Compound & Case & Functional & Remark & Initial-state O 1s binding-energy shift (relative to its element's mean in the defect-free film) [eV] & Initial-state O 1s binding-energy shift (relative to the same atom without the defect) [eV] \\
\hline
a-Ga-Zn-O (cation ratio Ga:Zn = 2:1) & O atom (bonded to 2 Ga and 1 Zn; 2.48 Å from the defect) at an O vacancy holding two H (charge 0; as two H on metals; the missing O was bonded to 2 Ga and 1 Zn; nearest metals Ga at 1.7 Å, Ga at 1.9 Å, Zn at 2.0 Å, Zn at 3.0 Å and Ga at 3.1 Å) & r²SCAN & not checked against measurements; a learned potential made the glass; with the core hole its sign may differ & -0.62 & -0.25 \\
amorphous In-Ga oxide (In:Ga = 1:5) & O atom (bonded to 3 Ga; 3.23 Å from the defect) at an O vacancy holding one H (charge -1; as H on metal; the missing O was bonded to 3 Ga; nearest metals Ga at 1.4 Å, Ga at 1.9 Å, Ga at 2.0 Å, Ga at 3.2 Å and Ga at 3.5 Å) & r²SCAN & not checked against measurements; a learned potential made the glass; metals trap two of the electrons, and in HSE06 such forms are almost never as stable as charge +1; without the cell's charged background, about 0.2 eV higher per unit of positive charge; with the core hole its sign may differ & 0.24 & 0.01 \\
amorphous In-Ga-Zn oxide (In:Ga:Zn = 3:2:1) & O atom (bonded to 3 In; 2.36 Å from the defect) at interstitial H (charge -1; as a hydroxyl; nearest metals Ga at 2.4 Å, In at 2.5 Å, In at 2.8 Å, In at 3.0 Å and In at 3.6 Å) & r²SCAN & not checked against measurements; a learned potential made the glass; it may ionize in a larger cell; metals trap two of the electrons, and in HSE06 such forms are almost never as stable as charge +1; without the cell's charged background, about 0.2 eV higher per unit of positive charge; with the core hole its sign may differ & -0.33 & -0.20 \\
amorphous In-Ga-Zn oxide (In:Ga:Zn = 2:3:1) & O atom (bonded to 1 In, 1 Ga and 1 Zn; 2.56 Å from the defect) at interstitial H (charge +1; as a hydroxyl; nearest metals Zn at 2.5 Å, Ga at 2.6 Å, In at 2.6 Å, In at 2.7 Å and In at 2.7 Å) & r²SCAN & not checked against measurements; a learned potential made the glass; without the cell's charged background, about 0.2 eV higher per unit of positive charge; with the core hole its sign may differ & -0.46 & 0.20 \\
a-Ga-Zn-O (cation ratio Ga:Zn = 1:2) & O atom (bonded to 3 Ga; 3.53 Å from the defect) at interstitial H (charge +1; as a hydroxyl; nearest metals Ga at 2.4 Å, Zn at 2.5 Å, Zn at 2.5 Å, Zn at 2.7 Å and Zn at 2.7 Å) & r²SCAN & not checked against measurements; a learned potential made the glass; includes a lasting rearrangement of the glass; without the cell's charged background, about 0.2 eV higher per unit of positive charge; with the core hole its sign may differ & 0.01 & 0.15 \\
amorphous In-Zn oxide (In:Zn = 2:1) & O atom (bonded to 2 In and 2 Zn; 3.52 Å from the defect) at an O vacancy holding one H (charge -1; as H on metal; the missing O was bonded to 2 In and 1 Zn; nearest metals In at 1.4 Å, In at 2.0 Å, Zn at 3.1 Å, Zn at 3.2 Å and In at 3.7 Å) & r²SCAN & not checked against measurements; a learned potential made the glass; metals trap two of the electrons, and in HSE06 such forms are almost never as stable as charge +1; includes a lasting rearrangement of the glass; without the cell's charged background, about 0.2 eV higher per unit of positive charge; with the core hole its sign may differ & 0.04 & 0.10 \\